First-principles data

* La-doped m-HfO$_2$ (P21/c), 6.25 cat% La, with 1.56% compensating O vacancies, ε$_{xx}$ = ε$_{yy}$ = +2% referred to the polar phase's (111) plane, this phase's own lowest-energy orientation, one SQS realization, Hf$_{30}$La$_2$O$_{63}$: DFT-r2SCAN (remark: not checked against measurements) direction-averaged clamped-strain static permittivity 19.5, ε$_⊥$ at constant strain (long axis ≈55°, twofold axis ≈55° to the film normal, normal within the obtuse monoclinic angle) 20.1, tr(ε$_∞$)/3 4.66, smallest principal component of the clamped static dielectric tensor 16.4, intermediate principal static κ at fixed strain 20.3, highest principal static relative permittivity at constant strain 21.7
* polar orthorhombic (Pca21) ZrO2 with Mg on 3.12% of the cation sites and W on 3.12% of the cation sites, stress-free, one quasi-random Zr30MgWO64 cell: r²SCAN+rVV10 direction-averaged clamped-strain static permittivity 25.8, ε$_{aa}$(0) at fixed strain, a being the long axis 21.8, b-axis static k value at fixed strain 27.4, κ along the polar axis c (static, fixed strain) 28.1
* rutile polymorph of TiO$_2$, (001) film clamped to the lattice of WO2, space group I-4, the ideal rutile cell's axes a ≤ b, single domain at 0 K and fixed strain: DFT (LDA) (remark: the same calculation in r2SCAN+rVV10 missed its lab check; undoped rutile TiO2 comes out much too soft) avg. static dielectric constant κ 47.6, out-of-plane static dielectric constant 72.3, static dielectric constant ε$_0$ in the a direction 35.2, zero-frequency dielectric constant for E ∥ b 35.2, static permittivity parallel to the c axis 72.3
* tetragonal (P42/nmc) phase of HfO$_2$ doped with Sc on 12.5% of cation sites, with 3.12% of the O sites vacant for charge compensation, ε$_{xx}$ = ε$_{yy}$ = 0% referred to the polar phase's (111) plane, this phase's own lowest-energy orientation, one SQS realization, Hf$_{28}$Sc$_4$O$_{62}$: DFT-PBEsol (remark: the same calculation in r2SCAN+rVV10 missed its lab check; the tetragonal cell is distorted, and is tetragonal only on average) direction-averaged clamped-strain static permittivity 31.9, static ε^S$_{33}$ in the film frame, fourfold axis at ~55° to the film normal 28.0, smallest principal component of the clamped static dielectric tensor 21.0, intermediate principal static κ at fixed strain 32.2, highest principal static relative permittivity at constant strain 42.6
* t-ZrO$_2$ (space group P42/nmc) with uncompensated vacancies on 3.12% of the O sublattice, Zr$_{32}$O$_{62}$ cell, energetically most favorable orientation of this phase when held to the polar phase's (001) plane at +2% equibiaxial strain: DFT (LDA) (remark: the same calculation in r2SCAN+rVV10 missed its lab check; the cell is held, and may deform if free) direction-averaged clamped-strain static permittivity 67.0, out-of-plane static dielectric constant (constant strain, c axis in plane) 81.7, smallest principal component of the clamped static dielectric tensor 19.1, intermediate principal static κ at fixed strain 81.3, highest principal static relative permittivity at constant strain 100.4
* monoclinic (P21/c) HfO2 with Gd on 6.25% of the cation sites and compensating vacancies on 1.56% of the O sites, clamped to the polar phase's (001) plane at 0% biaxial strain, in its own lowest orientation, one quasi-random Hf30Gd2O63 cell: DFT (LDA) (remark: not checked against measurements) direction-averaged clamped-strain static permittivity 17.2, static κ normal to the film at fixed strain, long axis out-of-plane, 2-fold axis in-plane 14.6, tr(ε$_∞$)/3 4.94, smallest principal component of the clamped static dielectric tensor 14.3, intermediate principal static κ at fixed strain 18.2, highest principal static relative permittivity at constant strain 19.0
* Ca-substituted polar orthorhombic ZrO$_2$ with Ca on 6.25% of cation sites and 3.12% of the O sites vacant to compensate it, zero pressure, one Zr$_{30}$Ca$_2$O$_{62}$ SQS: DFT-PBEsol (remark: the polar phase is strongly distorted) direction-averaged clamped-strain static permittivity 32.8, ε$_{aa}$(0) at fixed strain, a being the long axis 24.5, b-axis static k value at fixed strain 31.9, κ along the polar axis c (static, fixed strain) 42.1
* Cd-doped m-HfO$_2$ (P21/c), 3.12 cat% Cd, with 1.56% compensating O vacancies, zero pressure, one Hf$_{31}$CdO$_{63}$ SQS: r²SCAN+rVV10 direction-averaged clamped-strain static permittivity 17.1, smallest principal component of the clamped static dielectric tensor 14.2, intermediate principal static κ at fixed strain 18.0, highest principal static relative permittivity at constant strain 19.2
* Sr-substituted polar orthorhombic ZrO$_2$ with Sr on 3.12% of cation sites and 1.56% of the O sites vacant to compensate it, (001)-oriented film at -2% biaxial strain, single Zr$_{31}$SrO$_{63}$ special quasirandom structure: DFT (LDA) (remark: not checked against measurements) direction-averaged clamped-strain static permittivity 23.6, clamped out-of-plane dielectric constant of the film (static) 26.7, tr(ε$_∞$)/3 5.44, ε$_{aa}$(0) at fixed strain, a being the long axis 20.0, b-axis static k value at fixed strain 24.0, κ along the polar axis c (static, fixed strain) 26.7
* (Sc, H) co-doped anatase TiO$_2$ (2 Sc_Ti + 2 H_i in 8 f.u.), stress-free P-1 cell, most stable atomic arrangement found, axes from the ideal anatase lattice (a ≤ b), evaluated for a single domain at 0 K with strain clamped: DFT-PBEsol (remark: the same calculation in r2SCAN+rVV10 missed its lab check) avg. static dielectric constant κ 39.7, static dielectric constant ε$_0$ in the a direction 50.9, zero-frequency dielectric constant for E ∥ b 49.0, static permittivity parallel to the c axis 19.2
* m-HfO$_2$ (P21/c), film constrained in plane to the (011) net of the polar phase, biaxially strained by -2%, in its own energetically favored orientation: DFT (LDA) (remark: not checked against measurements) direction-averaged clamped-strain static permittivity 19.2, static permittivity normal to the film (at fixed strain, with its long axis at about 45° to the film's normal, its twofold axis in the film's plane and the normal within its acute angle) 17.1, tr(ε$_∞$)/3 4.96, smallest principal component of the clamped static dielectric tensor 15.0, intermediate principal static κ at fixed strain 19.4, highest principal static relative permittivity at constant strain 23.3
* Ba-substituted polar orthorhombic Hf$_{0.5}$Zr$_{0.5}$O$_2$ with Ba on 3.12% of cation sites and 1.56% of the O sites vacant to compensate it, (111)-oriented film at -1% biaxial strain, single Zr$_{16}$Hf$_{15}$BaO$_{63}$ special quasirandom structure: DFT (LDA) (remark: not checked against measurements) direction-averaged clamped-strain static permittivity 22.6, clamped out-of-plane dielectric constant of the film (static) 23.2, tr(ε$_∞$)/3 5.32, ε$_{aa}$(0) at fixed strain, a being the long axis 19.9, b-axis static k value at fixed strain 23.7, κ along the polar axis c (static, fixed strain) 24.1
* tetragonal (P42/nmc) phase of ZrO$_2$ doped with Be on 3.12% of cation sites, with 1.56% of the O sites vacant for charge compensation, ε$_{xx}$ = ε$_{yy}$ = -2% referred to the polar phase's (001) plane, this phase's own lowest-energy orientation, one SQS realization, Zr$_{31}$BeO$_{63}$: DFT-PBEsol (remark: the same calculation in r2SCAN+rVV10 missed its lab check) direction-averaged clamped-strain static permittivity 41.5, out-of-plane static dielectric constant (constant strain, c axis in plane) 54.3, smallest principal component of the clamped static dielectric tensor 20.9, intermediate principal static κ at fixed strain 47.6, highest principal static relative permittivity at constant strain 55.9
* monoclinic (P21/c) ZrO2, clamped to the polar phase's (111) plane at +3% biaxial strain, in its own lowest orientation: DFT-r2SCAN (remark: not checked against measurements) direction-averaged clamped-strain static permittivity 22.0, ε$_⊥$ at constant strain (long axis ≈55°, twofold axis ≈55° to the film normal, normal within the obtuse monoclinic angle) 22.1, tr(ε$_∞$)/3 4.99, smallest principal component of the clamped static dielectric tensor 17.7, intermediate principal static κ at fixed strain 23.1, highest principal static relative permittivity at constant strain 25.0
* Lu-doped m-Hf$_{0.5}$Zr$_{0.5}$O$_2$ (P21/c), 6.25 cat% Lu, with 1.56% compensating O vacancies, ε$_{xx}$ = ε$_{yy}$ = -2% referred to the polar phase's (001) plane, this phase's own lowest-energy orientation, one SQS realization, Hf$_{15}$Zr$_{15}$Lu$_2$O$_{63}$: DFT (LDA) (remark: not checked against measurements) direction-averaged clamped-strain static permittivity 17.3, static κ normal to the film at fixed strain, long axis out-of-plane, 2-fold axis in-plane 14.9, tr(ε$_∞$)/3 5.11, smallest principal component of the clamped static dielectric tensor 14.8, intermediate principal static κ at fixed strain 18.2, highest principal static relative permittivity at constant strain 19.0
* Ce-doped m-Hf$_{0.5}$Zr$_{0.5}$O$_2$ (P21/c), 12.5 cat% Ce, ε$_{xx}$ = ε$_{yy}$ = -2% referred to the polar phase's (001) plane, this phase's own lowest-energy orientation, one SQS realization, Hf$_{14}$Zr$_{14}$Ce$_4$O$_{64}$: DFT-r2SCAN (remark: not checked against measurements; the monoclinic phase is strongly distorted) direction-averaged clamped-strain static permittivity 21.3, static κ normal to the film at fixed strain, long axis out-of-plane, 2-fold axis in-plane 18.9, tr(ε$_∞$)/3 4.95, smallest principal component of the clamped static dielectric tensor 18.5, intermediate principal static κ at fixed strain 20.1, highest principal static relative permittivity at constant strain 25.4
* cation-codoped polar orthorhombic HfO$_2$ containing Ba (6.25% of cation sites) and Mo (6.25% of cation sites), zero pressure, one Hf$_{28}$Ba$_2$Mo$_2$O$_{64}$ SQS: r²SCAN+rVV10 direction-averaged clamped-strain static permittivity 27.9, ε$_{aa}$(0) at fixed strain, a being the long axis 22.3, b-axis static k value at fixed strain 31.4, κ along the polar axis c (static, fixed strain) 30.1
* polar orthorhombic (Pca21) ZrO2 with La on 6.25% of the cation sites, Ge on 3.12% of the cation sites and compensating vacancies on 1.56% of the O sites, stress-free, one quasi-random Zr29La2GeO63 cell: DFT-r2SCAN direction-averaged clamped-strain static permittivity 29.3, ε$_{aa}$(0) at fixed strain, a being the long axis 24.7, b-axis static k value at fixed strain 29.8, κ along the polar axis c (static, fixed strain) 33.3
* (111)-oriented SrTiO$_3$/SrZrO$_3$ perovskite superlattice, 3/1 cation-layer stacking, stress-free P-1 structure, a$_{pc}$ ≤ b$_{pc}$ ≤ c$_{pc}$, monodomain, fixed strain, T = 0 K: DFT (LDA) (remark: the same calculation in r2SCAN+rVV10 missed its lab check; omits the quantum motion that keeps real SrTiO3 non-polar) avg. static dielectric constant κ 159, cross-plane static dielectric constant κ 110, static dielectric constant ε$_0$ in the a direction 155, zero-frequency dielectric constant for E ∥ b 186, static permittivity parallel to the c axis 134
* Sc-substituted polar orthorhombic HfO$_2$ with Sc on 6.25% of cation sites and 1.56% of the O sites vacant to compensate it, (111)-oriented film at +3% biaxial strain, single Hf$_{30}$Sc$_2$O$_{63}$ special quasirandom structure: DFT (LDA) (remark: not checked against measurements) direction-averaged clamped-strain static permittivity 26.2, clamped out-of-plane dielectric constant of the film (static) 24.5, tr(ε$_∞$)/3 5.10, ε$_{aa}$(0) at fixed strain, a being the long axis 21.0, b-axis static k value at fixed strain 27.8, κ along the polar axis c (static, fixed strain) 29.9
* perovskite phase of SrTiO$_3$, (001) film, -1% epitaxial strain, I4cm phase, pseudocubic a ≤ b, monodomain, at constant strain and T = 0 K: DFT (LDA) (remark: the same calculation in r2SCAN+rVV10 missed its lab check; a very soft mode makes the permittivity uncertain normal to the film; functionals disagree over twofold along one direction; functionals disagree on how polar it is; the cell is polar, so this may be a frozen ferroelectric's response; omits the quantum motion that keeps real SrTiO3 non-polar) avg. static dielectric constant κ 371, out-of-plane static dielectric constant 710, static dielectric constant ε$_0$ in the a direction 200, zero-frequency dielectric constant for E ∥ b 206, static permittivity parallel to the c axis 710
* (Gd, Ta) co-doped monoclinic Hf$_{0.5}$Zr$_{0.5}$O$_2$ (P21/c) with 6.25% Gd and 6.25% Ta on the cation sites, zero pressure, one Hf$_{14}$Zr$_{14}$Gd$_2$Ta$_2$O$_{64}$ SQS: DFT-HSE06 direction-averaged clamped-strain static permittivity 18.9, smallest principal component of the clamped static dielectric tensor 15.7, intermediate principal static κ at fixed strain 19.5, highest principal static relative permittivity at constant strain 21.3
* tetragonal (P42/nmc) phase of HfO$_2$ doped with Y on 12.5% of cation sites, with 3.12% of the O sites vacant for charge compensation, zero pressure, one Hf$_{28}$Y$_4$O$_{62}$ SQS: DFT-HSE06 (remark: the same calculation in r2SCAN+rVV10 missed its lab check; the tetragonal cell is distorted, and is tetragonal only on average; the cell is held, and may deform if free) direction-averaged clamped-strain static permittivity 28.2, smallest principal component of the clamped static dielectric tensor 25.7, intermediate principal static κ at fixed strain 28.8, highest principal static relative permittivity at constant strain 30.2
* (La, Ta) co-doped monoclinic ZrO$_2$ (P21/c) with 6.25% La and 6.25% Ta on the cation sites, ε$_{xx}$ = ε$_{yy}$ = 0% referred to the polar phase's (001) plane, this phase's own lowest-energy orientation, one SQS realization, Zr$_{28}$La$_2$Ta$_2$O$_{64}$: DFT-PBEsol (remark: not checked against measurements) direction-averaged clamped-strain static permittivity 22.0, static κ normal to the film at fixed strain, long axis out-of-plane, 2-fold axis in-plane 17.9, tr(ε$_∞$)/3 5.36, smallest principal component of the clamped static dielectric tensor 17.7, intermediate principal static κ at fixed strain 23.7, highest principal static relative permittivity at constant strain 24.8
* Al-substituted polar orthorhombic HfO$_2$ with Al on 12.5% of cation sites and 3.12% of the O sites vacant to compensate it, (111)-oriented film at -2% biaxial strain, single Hf$_{28}$Al$_4$O$_{62}$ special quasirandom structure: DFT (LDA) (remark: not checked against measurements; a more distorted form of the stress-free polar phase is lower) direction-averaged clamped-strain static permittivity 22.3, clamped out-of-plane dielectric constant of the film (static) 22.9, tr(ε$_∞$)/3 4.96, ε$_{aa}$(0) at fixed strain, a being the long axis 18.1, b-axis static k value at fixed strain 22.8, κ along the polar axis c (static, fixed strain) 25.9
* Ga-doped m-Hf$_{0.5}$Zr$_{0.5}$O$_2$ (P21/c), 12.5 cat% Ga, with 3.12% compensating O vacancies, ε$_{xx}$ = ε$_{yy}$ = 0% referred to the polar phase's (111) plane, this phase's own lowest-energy orientation, one SQS realization, Hf$_{14}$Zr$_{14}$Ga$_4$O$_{62}$: DFT (LDA) (remark: not checked against measurements; the monoclinic phase is strongly distorted) direction-averaged clamped-strain static permittivity 22.8, out-of-plane static dielectric constant at constant strain, long axis about 55° and twofold axis about 55° off the film normal, the normal lying in its acute angle 21.4, tr(ε$_∞$)/3 5.01, smallest principal component of the clamped static dielectric tensor 17.0, intermediate principal static κ at fixed strain 21.8, highest principal static relative permittivity at constant strain 29.8